First-principles data

1. Tl2RbCsTe2 (P-3m1): r2SCAN+rVV10 number of 6p electrons per thallium atom in filled states 1.3, number of 5s electrons per tellurium atom in filled states 1.8, VBM-referenced center of mass of the occupied Te 5s partial DOS -10.12 eV, number of 5p electrons per tellurium atom in filled states 4.7, VBM-referenced center of mass of the occupied Te 5p partial DOS -1.51 eV
2. Zn2IrY (Pnma): r2SCAN meta-GGA electronic DOS at the Fermi energy 0.48 per eV per atom
3. LiAsF6·H2O (Imma): r2SCAN meta-GGA density-of-states mass of conduction electrons 0.97 mₑ, effective density of states in the conduction band at 300 K 2.4e+19 cm^-3, energy offset of the second conduction band from the first 0.87 eV, m_h* 8.3 mₑ, valence band DOS mass 12 mₑ, effective DOS N_v (T = 300 K) 1e+21 cm^-3
4. CrScBi2O6 (P21/c): r2SCAN+U magnitude of the spin contribution to the chromium magnetic moment in the presence of SOC 2.44 Bohr magnetons